r²SCAN gives cobaltite (CoAsS) a CBM effective mass of 2.50 m_0. r²SCAN+U gives Y₂CrSbO₇ in Imma, no. 74 a CBM effective mass of 0.70 m_0. r²SCAN gives Cs₂IF₇ in C2/c, no. 15 a CBM effective mass of 5.40 m_0. r²SCAN predicts that Tl₄Zn₃F₁₀ in I4/mmm, no. 139 has a CBM effective mass of 0.76 m_0. r²SCAN+rVV10 gives C₁₆H₂₈Cl₂N₄PdS₂ in P1̄, no. 2 a CBM effective mass of 1.30 m_0. r²SCAN predicts that Na₃Eu₂(BO₃)₃ in Amm2, no. 38 has a CBM effective mass of 13.00 m_0. r²SCAN gives Rb₂NaAl₆F₂₁ in C2, no. 5 a CBM effective mass of 0.56 m_0. r²SCAN predicts that K₂MgPuS₄ in P2/m, no. 10 has a CBM effective mass of 3.70 m_0. r²SCAN predicts that Ba₂InSbO₆ in Fm3̄m, no. 225 has a CBM effective mass of 0.22 m_0. r²SCAN+rVV10 predicts that ZnIn₂Te₂S₂ in P1, no. 1 has a CBM effective mass of 0.17 m_0. r²SCAN+rVV10 predicts that Y₃ScTe₆ in R3̄, no. 148 has a CBM effective mass of 2.00 m_0. r²SCAN+rVV10 gives CrSiSe₃ in R3̄, no. 148 a CBM effective mass of 1.10 m_0. r²SCAN+rVV10 predicts that RbTl₂TmI₆ in R3, no. 146 has a CBM effective mass of 2.60 m_0. r²SCAN+U gives Mg₂UMoO₆ in R3, no. 146 a CBM effective mass of 4.20 m_0. r²SCAN predicts that SrV₂O₆ in P3̄1m, no. 162 has a CBM effective mass of 1.80 m_0. r²SCAN predicts that MgZrMoO6 in P42nm has a CBM effective mass of 2.50 m_0. r²SCAN+rVV10 predicts that PbPdCl₄ in I4̄m2, no. 119 has a CBM effective mass of 0.99 m_0. r²SCAN+rVV10 predicts that HfTe₆Cl₆ in Pbcm, no. 57 has a CBM effective mass of 1.60 m_0. r²SCAN gives LaTa₂O₅N in P2₁, no. 4 a CBM effective mass of 1.20 m_0. r²SCAN+rVV10 gives Na₄CdP₂ in R3̄m, no. 166 a CBM effective mass of 0.23 m_0. r²SCAN predicts that CaSbO₂Br in P2₁/m, no. 11 has a CBM effective mass of 1.00 m_0. r²SCAN+rVV10 gives K3La2InS6 in C2/m a CBM effective mass of 0.82 m_0. r²SCAN gives MgZrRuSn in F-43m a CBM effective mass of 0.74 m_0. r²SCAN+rVV10 predicts that C20H24 in R-3 has a CBM effective mass of 2.10 m_0.